First-principles data

bare Mo(110) versus amorphous SiO2 with 4.1 OH per nm², initial uptake of Mo(CO)6 after the inhibitor bis(dimethylamino)dimethylsilane (100 Pa; a full layer wherever it stays), precursor at 10 Pa | transition-state theory on optB88-vdW//r2SCAN+rVV10 (no better than guessing on published processes) (remark: r2SCAN+rVV10 missed its lab check on sticking probabilities; first steps on ideal surfaces, not a film's selectivity; one patch of a glass that a learned potential made; the slab has a lower form; this approach missed its lab check on selectivity; uptake on Mo(110) is rough; uptake on SiO2 may be too high) | log10 of the uptake rate ratio of Mo(110) to SiO2 at 150 °C 6.5 | log10 of the uptake rate ratio of Mo(110) to SiO2 at 250 °C 4.9 | log10 of the uptake rate ratio of Mo(110) to SiO2 at 350 °C 3.8